Q: What does r2SCAN with HSE06 band edges give for Sb substituting for Ge in Mg$_{2}$GeSiN$_{4}$ (space group Pmn2$_{1}$, orthorhombic)?
A: The no. of unpaired e⁻ (charge +1) is 0.00, the no. of unpaired e⁻ (charge 0) is 1 and the no. of unpaired e⁻ (charge -1) is 0.00.

Task: estimate the r2SCAN with HSE06 band edges result for Ba substituting for Rb in RbLaW$_{2}$O$_{8}$ (space group C2/m, monoclinic) (remark: further charges may be stable).
Answer: no. of unpaired e⁻ (charge +1) 0.00 and no. of unpaired e⁻ (charge 0) 1

Q: What does r2SCAN with HSE06 band edges give for a Nb vacancy in Li$_{2}$TaNbO$_{6}$ (space group R3, rhombohedral) (remark: further charges may be stable)?
A: The no. of unpaired e⁻ (charge +3) is 2, the no. of unpaired e⁻ (charge 0) is 1 and the no. of unpaired e⁻ (charge -5) is 0.00.

Q: What does r2SCAN+rVV10 with HSE06 band edges give for Zn on the Te site in Mg$_{2}$ZnTe$_{3}$ (space group Cc, monoclinic) (crystallographic site 4a located at 0.38, 0.08, 0.14)?
A: The no. of unpaired e⁻ (charge +2) is 0.00, the no. of unpaired e⁻ (charge +1) is 1, the no. of unpaired e⁻ (charge 0) is 0.00, the no. of unpaired e⁻ (charge -1) is 1 and the no. of unpaired e⁻ (charge -2) is 0.00.

Q: What does r2SCAN+rVV10 with HSE06 band edges give for Cu on the Hg site in CuHg$_{2}$AlSe$_{4}$ (space group I$\bar{4}$, tetragonal) (site 2b, x/a = 0, y/b = 0, z/c = 0.5)?
A: The no. of unpaired e⁻ (charge 0) is 1 and the no. of unpaired e⁻ (charge -1) is 0.00.

Task: estimate the r2SCAN+rVV10 with HSE06 band edges result for Te substituting for As in Ba$_{2}$GeAs$_{2}$ (space group P2$_{1}$/c, monoclinic) (4e Wyckoff site, (x, y, z) = (0.24, 0.1, 0.67)).
Answer: no. of unpaired e⁻ (charge +1) 0.00, no. of unpaired e⁻ (charge 0) 1 and no. of unpaired e⁻ (charge -1) 0.00

Q: What does r2SCAN with HSE06 band edges give for Al substituting for Ge in tetragonal garnet CaGeO$_{3}$ (on the 8d position, fractional coordinates 0, 0, 0.5) (remark: further charges may be stable)?
A: The no. of unpaired e⁻ (charge 0) is 1 and the no. of unpaired e⁻ (charge -1) is 0.00.

Q: What does r2SCAN+rVV10 with HSE06 band edges give for Mg substituting for Al in K$_{3}$Al$_{2}$As$_{3}$ (space group P2$_{1}$/m, monoclinic) (remark: further charges may be stable)?
A: The no. of unpaired e⁻ (charge 0) is 1 and the no. of unpaired e⁻ (charge -1) is 0.00.

Q: What does r2SCAN with HSE06 band edges give for the O self-interstitial in Ca$_{2}$ZrO$_{4}$ (space group Pbam, orthorhombic) (remark: further charges may be stable)?
A: The no. of unpaired e⁻ (charge +1) is 1, the no. of unpaired e⁻ (charge 0) is 0.00, the no. of unpaired e⁻ (charge -1) is 1 and the no. of unpaired e⁻ (charge -2) is 0.00.

Task: estimate the r2SCAN with HSE06 band edges result for Al substituting for Si in Ba$_{3}$SiO$_{5}$ (space group I4/mcm, tetragonal) (remark: further charges may be stable).
Answer: no. of unpaired e⁻ (charge 0) 1 and no. of unpaired e⁻ (charge -1) 0.00

Task: estimate the r2SCAN with HSE06 band edges result for Al substituting for Sn in SrSnO$_{3}$ (space group Imma, orthorhombic) (remark: further charges may be stable; The perfect crystal gains by a distortion that a defect or a carrier set off in another calculation, so it is probably unstable at 0 K, and these numbers are for the undistorted form).
Answer: no. of unpaired e⁻ (charge +2) 1, no. of unpaired e⁻ (charge 0) 1 and no. of unpaired e⁻ (charge -1) 0.00

Task: estimate the r2SCAN with HSE06 band edges result for interstitial Zn in β-Si3N4 (space group P63/m).
Answer: no. of unpaired e⁻ (charge +2) 0.00, no. of unpaired e⁻ (charge +1) 1, no. of unpaired e⁻ (charge 0) 0.00 and no. of unpaired e⁻ (charge -2) 0.00

Q: What does r2SCAN with HSE06 band edges give for Ge substituting for P in α-CdP$_{2}$ (crystallographic site 4a located at 0.12, 0.44, 0.35)?
A: The no. of unpaired e⁻ (charge +1) is 0.00, the no. of unpaired e⁻ (charge 0) is 1 and the no. of unpaired e⁻ (charge -1) is 0.00.

Task: estimate the r2SCAN with HSE06 band edges result for vanadium substituting for Bi in rhombohedral AgBiSe$_{2}$.
Answer: no. of unpaired e⁻ (charge 0) 2 and no. of unpaired e⁻ (charge -1) 3

Task: estimate the r2SCAN+rVV10 with HSE06 band edges result for W substituting for Bi in BiF$_{5}$ (space group I4/m, tetragonal) (remark: further charges may be stable).
Answer: no. of unpaired e⁻ (charge +1) 0.00 and no. of unpaired e⁻ (charge 0) 1

Q: What does r2SCAN with HSE06 band edges give for Cu substituting for Zn in 8H-ZnS (space group P6$_{3}$mc, hexagonal) (2b site (1/3, 2/3, 0.12))?
A: The no. of unpaired e⁻ (charge +1) is 0.00, the no. of unpaired e⁻ (charge 0) is 1 and the no. of unpaired e⁻ (charge -1) is 0.00.

Task: estimate the r2SCAN with HSE06 band edges result for Nb vacancy in wolframite-type ScNbO4 (space group P2/c) (remark: further charges may be stable).
Answer: no. of unpaired e⁻ (charge 0) 1, no. of unpaired e⁻ (charge -1) 0.00 and no. of unpaired e⁻ (charge -5) 0.00

Q: What does r2SCAN+rVV10 with HSE06 band edges give for Cl substituting for Se in GeAsSe (space group Pnna, orthorhombic)?
A: The no. of unpaired e⁻ (charge +1) is 0.00, the no. of unpaired e⁻ (charge 0) is 1 and the no. of unpaired e⁻ (charge -1) is 0.00.

Task: estimate the r2SCAN with HSE06 band edges result for a Hg vacancy in HgBeSe$_{2}$ (space group Pna2$_{1}$, orthorhombic) (remark: further charges may be stable).
Answer: no. of unpaired e⁻ (charge +2) 0.00, no. of unpaired e⁻ (charge 0) 0.00, no. of unpaired e⁻ (charge -1) 1 and no. of unpaired e⁻ (charge -2) 0.00

Q: What does r2SCAN+rVV10 with HSE06 band edges give for Pd substituting for Mo in 2H-MoS$_{2}$?
A: The no. of unpaired e⁻ (charge +1) is 1, the no. of unpaired e⁻ (charge -1) is 1 and the no. of unpaired e⁻ (charge -2) is 0.00.

Q: What does r2SCAN+rVV10 with HSE06 band edges give for interstitial Al in 2H-WS2 (space group P63/mmc) (remark: further charges may be stable)?
A: The no. of unpaired e⁻ (charge +3) is 0.00, the no. of unpaired e⁻ (charge +2) is 1 and the no. of unpaired e⁻ (charge +1) is 0.00.

Q: What does r2SCAN+rVV10 with HSE06 band edges give for N substituting for O in K$_{4}$Ru$_{2}$OCl$_{10}$ (space group I4/mmm, tetragonal)?
A: The no. of unpaired e⁻ (charge 0) is 1 and the no. of unpaired e⁻ (charge -1) is 0.00.

Q: What does r2SCAN with HSE06 band edges give for the Co self-interstitial in CoNbO$_{4}$ (space group C2/m, monoclinic) (remark: further charges may be stable)?
A: The no. of unpaired e⁻ (charge +2) is 3 and the no. of unpaired e⁻ (charge +1) is 4.

Task: estimate the r2SCAN+rVV10 with HSE06 band edges result for Te on the Mo site in 3R-MoTe$_{2}$ (remark: further charges may be stable).
Answer: no. of unpaired e⁻ (charge 0) 0.00, no. of unpaired e⁻ (charge -1) 1 and no. of unpaired e⁻ (charge -2) 0.00